ZrScRu₇ (space group Cm) was studied in PBEsol, where its near-Fermi-level density of states (DOS, window half-width ≈ 0.2 eV) equals 1.046 states/eV per atom.

La₄Au₃Ge (space group Pmm2) was studied in WC, where its mean atomic volume equals 26.7 Å^3/atom.

LiCuIn2Se4 (space group I-42m) was studied in MACE-MPA-0 (machine-learned potential), where its B0 equals 39 GPa.

Within HSE06, Hf₂Zr₂C₂SeS (space group P3m1) (P3m1 order with 37% unlike pairs) is found to have a near-Fermi-level density of states (DOS, window half-width ≈ 0.4 eV) of 0.167 states/eV per atom.

Pt₅Cu₇ (space group Cm) was studied in vdW-DF3-opt2 (remark: doubtful: it includes the strain energy of another functional's geometry), where its formation energy from the elements equals -0.09 eV/atom.

xenon (space group Fm-3m) was studied in LDA, where its hole effective mass mh* harmonically averaged over directions equals 0.977 m0.

silicon ditelluride (space group I4/mcm) was studied in PBEsol, where its formation energy from the elements equals 0.26 eV/atom.

Ba₄SO₃ (space group P-43m) was studied in r2SCAN, where its formation energy from the elements equals -2.52 eV/atom.